Simulation summary

| Formula | Space group | Method | Result |
|---|---|---|---|
| Cu4Si4Zr3 | Immm | r2SCAN | mean imaginary part of the interband dielectric function from 800 to 2500 nm 22 |
| Co5Y4Zr | P4/mmm | r2SCAN | magnetization M 0.00 μ_B/atom |
| Ir2Mg2PdSc5 | P4/mbm | r2SCAN | CIELAB lightness 77; CIELAB a* 2; yellowness (b*) 6; C* 7 |
| MnNbTi | Imma | r2SCAN | reflectivity at 450 nm 54 %; reflectivity at 550 nm 61 %; reflectivity at 633 nm 62 %; reflectivity at 650 nm 62 % |
| GaGeLi3O5 | Pna21 | r2SCAN | elastic constant C44 51.5 GPa; elastic constant C55 46.3 GPa; elastic constant C66 45.1 GPa |
| CoPdPt2 | R-3m | r2SCAN | occupation n_3d per Co atom 7.6; occupied Co 3d band centre relative to EF -2.69 eV; occupation n_4d per Pd atom 9.3; occupied Pd 4d band centre relative to EF -2.54 eV; occupation n_5d per Pt atom 9.0; occupied Pt 5d band centre relative to EF -3.63 eV |
| Li3Al2 | R-3m | r2SCAN | formation enthalpy -0.19 eV atom⁻¹ |
| Cr2S3 | P-3 | r²SCAN shifted to the HSE06 gap | static refractive index n(0) 3.29; ε_inf 10.8; real refractive index (589 nm) 4.00; zero-frequency electronic birefringence Δn(0) 0.023; birefringence Δn at 589 nm 0.004; photon energy at which the direct absorption coefficient reaches 1 μm⁻¹ 1.38 eV |
| CeIrGe3 | I4mm | r2SCAN | occupation n_4s per Ge atom 1.4; occupied Ge 4s band centre relative to EF -8.90 eV; occupation n_4p per Ge atom 2.6; occupied Ge 4p band centre relative to EF -3.80 eV |
| BiLaSe3 | P21/m | r²SCAN+rVV10 | K0 56 GPa |
| Ge2O7Tl6 | P-3 | r2SCAN | hole effective mass in the ab plane 0.90 m₀; hole effective mass along the c axis 16 m₀ |
| F6SSn4 | Cmc21 | r²SCAN+rVV10 | nearest-neighbour Sn–F distance 2.12 Å; nearest-neighbour Sn–S distance 2.55 Å |
| As3GdMn3Na3O15 | P63/m | HSE06 | theoretical band gap 3.04 eV |
| CaO4V2 | P1 | r²SCAN+U | occupation n_3d per V atom 3.1; V 3d-band center vs. VBM (occupied states) -2.65 eV; occupation n_2p per O atom 5.1; O 2p-band center vs. VBM (occupied states) -4.44 eV |
| Ca3GaNi8 | R3m | r2SCAN | V/N 14.2 A^3/atom |
| AlCCrSc2 | P4/mmm | r2SCAN | imaginary part of the dielectric constant due to interband transitions at 3 eV 12; imaginary part of the dielectric constant due to interband transitions at 5 eV 7.7 |
| Cm2CBr2 | P-3m1 | r²SCAN+rVV10 | magnetic moment per Cm site 6.60 μ_B; magnetic moment at the C site -0.24 μ_B |
| HO9Sr2V3 | P21/m | r²SCAN+U | elastic constant C11 149 GPa; elastic constant C12 71.2 GPa; elastic constant C13 47.0 GPa; elastic constant C22 125 GPa; elastic constant C23 65.1 GPa; elastic constant C33 188 GPa |
| Rb3YbV2O8 | P-3m1 | r2SCAN | magnetization M 0.07 μ_B/atom |
| AlGa2Ge2IrSc3 | Amm2 | r2SCAN | imaginary part of the dielectric constant due to interband transitions at 3 eV 20; imaginary part of the dielectric constant due to interband transitions at 5 eV 10 |
| Sr2CoHfO6 | Fm-3m | r²SCAN+U | average net Bader charge per Sr atom 1.63 e; average net Bader charge per Co atom 1.75 e; average net Bader charge per Hf atom 2.62 e; average net Bader charge per O atom -1.27 e |
| HfRuSn | P-62m | r2SCAN | mean imaginary part of the interband dielectric function from 800 to 2500 nm 13 |
| ErN3O9 | P21/c | r²SCAN+rVV10 | average volume of erbium atoms by Bader partitioning 12.0 Å³; average volume of nitrogen atoms by Bader partitioning 5.6 Å³; average volume of oxygen atoms by Bader partitioning 13.9 Å³ |
| SrP2 | P21/m | r2SCAN | electronic density of states at the Fermi level N(EF) 0.20 per eV per atom |